r2SCAN+rVV10 predicts that the reaction [I]* + HfCp(NMe2)3 → NMe2* + [I]Hf(C5H5)(NMe2)2 (HfCp(NMe2)3 = (cyclopentadienyl)tris(dimethylamido)hafnium) at a full inhibitor layer of iodoethane (bound by EtI → C2H4* + I* + ½ H2; 2.7 per nm²) on bare (110) face of tungsten (1.48 nm² cell) has an atoms-in-molecules (AIM) charge of the reacting W atom at the transition state of 0.34 e, an atoms-in-molecules (AIM) charge of the reacting I atom at the transition state of -0.47 e, an atoms-in-molecules (AIM) charge of the reacting Hf atom at the transition state of 2.28 e and an atoms-in-molecules (AIM) charge of the reacting N atom at the transition state of -1.17 e.